First-principles data

Ca2LuAgTe4 (P2/m)
functional: r2SCAN0
computed band gap: 2.13 eV